ordered K1.5Li0.5PaS3 (space group C2/m, #12) was studied in DFT-HSE06, where its calculated minimum direct band gap equals 2.21 eV.